DFT results

Sr2PbO4-type Cd<sub>2</sub>SnO<sub>4</sub>(0 1 0) surface, d<sub>slab</sub> = 5.0 Å by DFT (PBEsol) -> valence band maximum below the vacuum level 5.71 eV
wurtzite GaN(10-10) surface, d<sub>slab</sub> = 11.0 Å by HSE06@PBE -> valence band maximum below the vacuum level 6.53 eV; vs measured: GaN (P63mc): ionisation energy 7.5 eV (p-type; sum of electron affinity and band gap)
MgZnO<sub>2</sub>, thin (001)-oriented layer, approximately 9 Å thick, {100} in cubic notation, with calcium replacing the outermost zinc by vdW-DF2 -> valence band maximum below the vacuum level 2.29 eV
rock-salt ZnO (Fm-3m), (001) surface, 10.7 Å film by PBE0@PBE -> valence band maximum below the vacuum level 6.91 eV; vs measured: ZnO (P63mc): ionisation energy 7.3 eV (n-type, depends on adsorbed gases)
SiO<sub>2</sub>, thin (10-10)-oriented layer, around 7 Å in thickness by DFT (PBE) -> valence band maximum below the vacuum level 7.37 eV
β-Si<sub>3</sub>N<sub>4</sub>(0001) surface, d<sub>slab</sub> = 4.4 Å by RPBE -> valence band maximum below the vacuum level 5.69 eV
GeSi<sub>2</sub>(0 0 1) surface (#12), 4.5-Å-thick slab passivated with hydrogen by DFT-LDA -> valence band maximum below the vacuum level 4.89 eV
hexagonal CdTe(10-10) surface, d<sub>slab</sub> = 12.1 Å by DFT (PBE) -> valence band maximum below the vacuum level 5.31 eV; vs measured: CdTe (phase not stated): ionisation energy 5.78 eV (photothreshold)